Simulation summary

r2SCAN gives (001)-oriented PdSi contact on (111)-oriented silicon, with arsenic substituted for silicon at the interface (at a coverage of 1.3 × 10¹⁴ atoms cm⁻²) (remark: an idealized interface; this method failed its lab check) an energy for Si-site substitution in the PdSi interior with respect to the main interfacial site of 0.76 eV. a dielectric-dependent hybrid + SOC predicts that the PbTiO3/SrSn0.25Zr0.75O3 heterojunction, (001) orientation, at the in-plane lattice constant of KTaO3 (remark: this method failed a lab check: barrier for electrons) has a conduction band offset ΔE_c (positive if lower in the first layer) of 2.401 eV. r2SCAN+rVV10 predicts that orthorhombic V6Si5(010) on top of hexagonal AlN(10-10) (remark: this method failed a lab check: work of separation) has an interface separation energy of 2.36 J/m^2. r2SCAN+rVV10 predicts that cubic MgAu(100) on top of ferroelectric orthorhombic ZrO2(100) (remark: this method failed a lab check: work of separation) has an interface separation energy of 1.35 J/m^2. r2SCAN+rVV10 with HSE06 band edges gives the 2D heterostructure WTeS/In2Se3-oct a conduction band offset ΔE_c (positive if lower in the bottom layer) of 0.795 eV. HSE06 + SOC gives AlAs0.9375Sb0.0625/Al0.3125Ga0.6875As on Al0.9375Ga0.0625As(001) a conduction band offset ΔE_c (positive if lower in the first layer) of 0.136 eV, a valence band offset ΔE_v (positive if lower in the second layer) of -0.248 eV, a calculated E_g(first layer) of 1.803 eV and a calculated E_g(second layer) of 1.691 eV. r2SCAN+rVV10 with HSE06 band edges gives the 2D heterostructure ZrSSe/PtTe2 (remark: unreliable, as it has next to no gap; this method failed a lab check: barrier for holes) a valence band offset ΔE_v (positive if lower in the top layer) of 1.403 eV. r2SCAN gives AlP(001) contacted by Be an interfacial energy of 1.77 J/m^2.